Calculated properties

r2SCAN gives Ge10Si3C3 (P3m1, #156) a lattice parameter a of 3.682 Å and a c-axis lattice parameter of 24.54 Å.
OFR2 predicts that WGeSi (I4mm, #107) has a DOS near E_F (about ±0.4 eV) of 0.189 states/eV per atom.
PBEsol predicts that Mg2Cd3SSe4 (Imm2, #44) (remark: doubtful: it relaxed to a cell whose proportions differ from the given one's by over 8%) has a computed largest energy gap near the Fermi level of 1.258 eV and a computed gap between the highest occupied and lowest unoccupied levels of 1.258 eV.
LDA gives VPt12Pd3 (P4/mmm, #123) a DOS near E_F (about ±0.4 eV) of 1.363 states/eV per atom.
mBEEF predicts that ScHfN2 (P4/mmm) has a DOS near E_F (about ±0.4 eV) of 0.216 states/eV per atom.
PBEsol predicts that the (010) surface of CaH2PbO2Br2 (Cm) (7.8 Å film) has a computed band gap E_g of 3.41 eV.
PET-OMat-S (machine-learned potential) predicts that Sc3IrGa2Al3 (P-62m, #189) has an average volume per atom of 17.8 A^3/atom.
r2SCAN predicts that the Ni_Pt defect (next to 8 Pt and 4 V) in V2Pt3 (I4/mmm, #139) (1-in-15 replacement) has a DOS near E_F (about ±0.4 eV) of 0.765 states/eV per atom.
HSE06 predicts that the neutral v_N defect in Ga2NP (P-4m2, #115) (32 atoms/cell) has a computed largest energy gap near the Fermi level of 0.908 eV and a computed gap between the highest occupied and lowest unoccupied levels of 0.000 eV.
LDA gives a (11-20)-oriented Ti3VC2Sb2 surface (P3m1, #156) (8.0-Å-thick slab) an E_vac − E_F of 4.33 eV.
HSE06 predicts that the neutral v_Si defect (site 9 of 11) in Ge3Si11C2 (P1, #1) (32-atom supercell, elemental reference states) (remark: doubtful: it includes the strain energy of another functional's geometry) has a defect formation enthalpy ΔH_f of 1.92 eV.
BLYP predicts that AgBiSb2Te4 (I4/mmm) (remark: doubtful: it includes the strain energy of another functional's geometry) has a mixing enthalpy with respect to I4/mmm AgSb3Te4 and I4/mmm AgBi3Te4 of -1.243 meV per atom.
r2SCAN+rVV10 gives the Pt_Pd defect in SrCa2Pd2 (P4/mbm, #127) (1-in-12 replacement) a DOS near E_F (about ±0.4 eV) of 0.399 states/eV per atom.
PBEsol gives the neutral v_Pd defect (site 2 of 4) in Ca2Pd9Bi (P4/mmm, #123) (24 atoms/cell) a DOS near E_F (about ±0.4 eV) of 0.623 states/eV per atom.
PBEsol predicts that the I_Te defect (site 1 of 2) in LaYCu2O2Te2 (P4mm, #99) (1-in-8 replacement) has a substitution energy of 0.50 eV.
PBEsol gives a (001)-oriented NaVF4 surface (P21/c, #14) (3.7-Å-thick slab) a largest local spin magnetic moment μ_spin of 1.533 μB.